r²SCAN run on Y2S3 (P-3m1) finished: minimum optical phonon frequency ω_min at the Γ point (imaginary modes negative) = 91.40 1/cm, orientationally averaged electronic relative permittivity ε_r,∞ = 6.303, n_avg (long-wavelength limit, mean over directions) = 2.511; vs experimental value: Y2S3 (P21/m): refractive index 2.61 (at 589 nm)
HSE06 run on ordered In0.5Al0.5P0.25As0.75 (R3m, #160), using the In2Al2PSb3 cell parameters finished: computed energy gap = 0.24 eV
HSE06 run on Sr2NiCu (R3m, #160) finished: formation energy = -0.04 eV/atom
HSE06 run on Ta2Ru (I4/mmm, #139) (remark: doubtful: it includes the strain energy of another functional's geometry) finished: formation energy = -0.43 eV/atom
WC run on Ba3As2 (P-3m1) finished: atomic volume = 36.8 Å³/atom
HISS run on ordered Mg0.5Cd2.5Zn2Sn (I4/mmm, #139) (remark: doubtful: the cell and its end members may not have kept one structure) finished: mixing enthalpy with respect to P4/mmm Mg3Zn2Sn and P4/mmm Cd3Zn2Sn = -2.638 meV atom⁻¹
HISS run on V3S2Se3Te (Cm, #8) finished: computed energy gap = 0.00 eV
r2SCAN+D3(BJ) run on AuAlSe2O8 (C2/m) finished: orientationally averaged electronic relative permittivity ε_r,∞ = 3.019, n_avg (long-wavelength limit, mean over directions) = 1.738